First-principles data

HSE06 ΔSCF on r²SCAN geometries run on low-density amorphous InGaZnO4 (5.53 g/cm³), Zn atom (neighbours O at 1.89, 1.99 and 2.00 Å; H at 1.63 Å; nearest metal Zn at 2.77 Å; 1.63 Å from the defect) at interstitial H (charge -1; as H on metal; nearest metals Zn at 1.6 Å, Zn at 1.7 Å, Zn at 2.5 Å, Zn at 2.9 Å and Zn at 3.1 Å) (remark: not checked against measurements; a learned potential made the glass; usually not the lowest form at this charge; includes a lasting rearrangement of the glass; without the cell's charged background, about 0.2 eV higher per unit of positive charge) finished: ΔBE(Zn 2p) relative to the Zn mean in the defect-free film = 0.12 eV